Calculated properties

| Formula | Case | Theory | Remark | I_IR per cell (E ⊥ surface) [km/mol] |
|---|---|---|---|---|
| amorphous SiO2 with 4.1 OH per nm² | band of the Si-O stretch of OH bonded to Si (mixed with the motion of the slab's own bonds; the higher in wavenumber of 2 such; one mode per cell) at the reacting site before the step O-H* + SiCl4 → O-SiCl3* + HCl, 1.5 nm² cell | r²SCAN+rVV10 | not checked against measurements; one small patch, and a learned potential made the glass | 59 |
| otherwise H-covered Si(110) | band of the scissor of SiH2 bonded to C and Si (one mode per cell) at the reacting site before the step SiH2CH3* → SiH* + CH4(g) (at two bonded surface atoms (Si-SiH2CH3 and Si-H)), 1.3 nm² cell | GGA-PBEsol | not checked against measurements | 0.4 |